Li2Ag2SeS (#6) was studied in GGA-PBEsol, where its highest zone-center phonon frequency of the computed cell equals 402.5 1/cm and its alloy formation enthalpy from the Pmn21 parent compounds LiAgS and LiAgSe equals 3.035 meV per atom. Within MACE-MPA-0 (machine-learned potential), Ca2ScNbO6 (#225) is found to have a highest zone-center phonon frequency of the computed cell of 862.4 1/cm. Zr4PtAu (#123) was studied in EAM (force field) (remark: doubtful: it relaxed to a cell whose proportions differ from the given one's by over 8%), where its highest zone-center phonon frequency of the computed cell equals 181.6 1/cm. SrNb2O6 (Pbam) was studied in HSE, where its highest zone-center phonon frequency of the computed cell equals 892.1 1/cm.